First-principles data

Task: estimate the PBEsol+DMFT result for α-elemental chromium.
Answer: largest lasting magnetic moment of any d shell in the paramagnetic regime 0.134 μ_B, max. instantaneous d moment 1.930 μ_B and m*/m_band 1.239

Task: estimate the MACE-MPA-0 (machine-learned potential) result for MnCo (Cmcm).
Answer: formation energy per atom 0.02 eV per atom

Q: What does DFT-PBEsol give for ZnCdTaN3 (Cm) (1 + 1 superlattice)?
A: The electron effective mass is 0.59 m_0.

Task: estimate the hybrid DFT (HSE06) result for RbScSeS (Pm) (1 + 1 superlattice).
Answer: formation energy per atom -1.84 eV per atom

Q: What does PET-OMat-S (machine-learned potential) give for Nb2Ir2SiGe (P-6m2)?
A: The compression modulus is 230 GPa.

Q: What does DFT-PBEsol give for BaCa2Zn2CdIn (R-3m) (2 + 2 superlattice)?
A: The volume is 28.7 Å³ per atom.

Task: estimate the OFR2 result for Sc8FeRuCo2 (P21212) (2 + 2 superlattice) (remark: doubtful: it includes the strain energy of another functional's geometry).
Answer: formation energy per atom -0.23 eV per atom

Q: What does rMS-RPBEl give for HfTiRhAu3 (P4mm) (1 + 1 superlattice)?
A: The formation energy per atom is -0.69 eV per atom.

Task: estimate the vdW-DF-C09 result for CsBaSb (P63/mmc).
Answer: directionally averaged hole effective mass (harmonic mean) 0.142 m_0, Hill-averaged shear modulus GH 17.81 GPa, modulus of elasticity (Hill average) 43.59 GPa, elastic tensor component C11 52.47 GPa, elastic tensor component C12 20.97 GPa and elastic tensor component C13 11.34 GPa

Task: estimate the DFT-PBEsol result for Y3Ru2Cd (P4/mmm) (remark: doubtful: the average over energy may be far from the value at the Fermi level itself, and can even change the other way).
Answer: average DOS within approximately ±0.4 eV of the Fermi level 0.593 states/eV per atom

Q: What does r2SCAN+rVV10 give for NbMoS4 (R3m) (2 + 2 superlattice)?
A: The volume is 18.7 Å³ per atom.

Task: estimate the DFT (r2SCAN) result for CsRbZn2Sb2 (P-3m1).
Answer: formation energy per atom -0.51 eV per atom